First-principles data

compound & case & functional & remark & result \\
\hline
N on O's site in amorphous InGaZnO4 & at an O site originally bonded to Zn at 1.96 Å, In at 2.03 Å, In at 2.08 Å & HISS & a learned potential made the glass; not checked against measurements, and a related check on crystals missed; one site in one model & reaction energy for filling the oxygen vacancy with ½N2 (charge state 0 → -1, Fermi level at the CBM, negative if favorable) 0.68 eV; reaction energy for filling the oxygen vacancy with ½N2 (charge state +2 → -1, Fermi level at the CBM, negative if favorable) -0.09 eV \\
F_O defect in a-In-Ga-O (In/Ga = 2/1) & O site originally coordinated by two Ga at 1.92 and 1.94 Å and one In at 2.06 Å & HISS & a learned potential made the glass; not checked against measurements; one site in one model; includes a lasting rearrangement of the glass & reaction energy for filling the oxygen vacancy with ½F2 (charge state 0 → +1, Fermi level at the CBM, negative if favorable) -4.32 eV; reaction energy for filling the oxygen vacancy with ½F2 (charge state +2 → +1, Fermi level at the CBM, negative if favorable) -4.16 eV \\
N_O in amorphous In-Ga-Zn-O (In:Ga:Zn = 3:2:1) & where the host O had one 2.00 Å bond to Ga and three bonds to In of 2.15, 2.17 and 2.23 Å & r²SCAN & a learned potential made the glass; not checked against measurements, and a related check on crystals missed; one site in one model & reaction energy for filling the oxygen vacancy with ½N2 (charge state 0 → -1, Fermi level at the CBM, negative if favorable) 0.58 eV; reaction energy for filling the oxygen vacancy with ½N2 (charge state +2 → -1, Fermi level at the CBM, negative if favorable) 1.77 eV \\
N_O defect in a-In-Zn-O (In/Zn = 1/3) & O site originally coordinated by three Zn at 1.93, 2.02 and 2.03 Å and one In at 2.11 Å & HSE06 (relaxed in HSE06) & a learned potential made the glass; not checked against measurements, and a related check on crystals missed; one site in one model & reaction energy for filling the oxygen vacancy with ½N2 (charge state +2 → -1, Fermi level at the CBM, negative if favorable) -0.01 eV \\
F_O in amorphous In-Ga-Zn-O (In:Ga:Zn = 2:1:1) & 4-fold O site, pre-defect distances 1.99/2.02 Å to Zn and 2.15/2.17 Å to In & HSE06 (relaxed in HSE06) & a learned potential made the glass; not checked against measurements; one site in one model & reaction energy for filling the oxygen vacancy with ½F2 (charge state 0 → +1, Fermi level at the CBM, negative if favorable) -4.65 eV; reaction energy for filling the oxygen vacancy with ½F2 (charge state +2 → +1, Fermi level at the CBM, negative if favorable) -5.27 eV \\
F_O defect in a-In-Ga-O (In/Ga = 3/1) & O site originally coordinated by two Ga at 1.93 and 1.93 Å and one In at 2.13 Å & HSE06 & a learned potential made the glass; not checked against measurements; one site in one model & reaction energy for filling the oxygen vacancy with ½F2 (charge state 0 → +1, Fermi level at the CBM, negative if favorable) -4.51 eV; reaction energy for filling the oxygen vacancy with ½F2 (charge state +2 → +1, Fermi level at the CBM, negative if favorable) -3.41 eV \\
F_O defect in a-In-Ga-O (In/Ga = 1/1) & 4-fold O site, pre-defect distances 1.98/2.04 Å to Ga and 2.16/2.54 Å to In & HISS & a learned potential made the glass; not checked against measurements; one site in one model & reaction energy for filling the oxygen vacancy with ½F2 (charge state 0 → +1, Fermi level at the CBM, negative if favorable) -5.25 eV; reaction energy for filling the oxygen vacancy with ½F2 (charge state +2 → +1, Fermi level at the CBM, negative if favorable) -5.83 eV \\
F on O's site in amorphous In-Zn oxide (In:Zn = 1:2) & at an O site originally bonded to Zn at 1.88 Å, In at 2.03 Å, In at 2.05 Å & HISS & a learned potential made the glass; not checked against measurements; one site in one model & reaction energy for filling the oxygen vacancy with ½F2 (charge state 0 → +1, Fermi level at the CBM, negative if favorable) -3.73 eV; reaction energy for filling the oxygen vacancy with ½F2 (charge state +2 → +1, Fermi level at the CBM, negative if favorable) -5.39 eV \\
N_O defect in a-In-Zn-O (In/Zn = 5/1) & where the host O had one 2.07 Å bond to Zn and three bonds to In of 2.16, 2.19 and 2.33 Å & DD-PBE0 & a learned potential made the glass; not checked against measurements, and a related check on crystals missed; one site in one model & reaction energy for filling the oxygen vacancy with ½N2 (charge state 0 → -1, Fermi level at the CBM, negative if favorable) 0.21 eV; reaction energy for filling the oxygen vacancy with ½N2 (charge state +2 → -1, Fermi level at the CBM, negative if favorable) 1.41 eV \\
Cl on O's site in amorphous In-Ga-Zn oxide (In:Ga:Zn = 1:3:6) & at an O site originally bonded to Zn at 1.93 Å, Zn at 1.98 Å, Zn at 2.00 Å, Zn at 2.11 Å & HSE06 (relaxed in HSE06) & a learned potential made the glass; not checked against measurements; one site in one model & reaction energy for filling the oxygen vacancy with ½Cl2 (charge state 0 → +1, Fermi level at the CBM, negative if favorable) -2.30 eV; reaction energy for filling the oxygen vacancy with ½Cl2 (charge state +2 → +1, Fermi level at the CBM, negative if favorable) -3.50 eV \\
N_O defect in a-In-Zn-O (In/Zn = 2/1) & O site originally coordinated by four In atoms at 2.07, 2.15, 2.23 and 2.52 Å & HSE06 (relaxed in HSE06) & a learned potential made the glass; not checked against measurements, and a related check on crystals missed; one site in one model & reaction energy for filling the oxygen vacancy with ½N2 (charge state 0 → -1, Fermi level at the CBM, negative if favorable) 1.46 eV; reaction energy for filling the oxygen vacancy with ½N2 (charge state +2 → -1, Fermi level at the CBM, negative if favorable) 1.16 eV \\
N_O defect in a-Ga-Zn-O (Ga/Zn = 2/1) & O site, originally CN = 3 with r(O–Ga) = 1.89, 1.93, 1.96 Å & DD-PBE0 & a learned potential made the glass; not checked against measurements, and a related check on crystals missed; one site in one model; includes a lasting rearrangement of the glass & reaction energy for filling the oxygen vacancy with ½N2 (charge state 0 → -1, Fermi level at the CBM, negative if favorable) -1.88 eV; reaction energy for filling the oxygen vacancy with ½N2 (charge state +2 → -1, Fermi level at the CBM, negative if favorable) -2.60 eV \\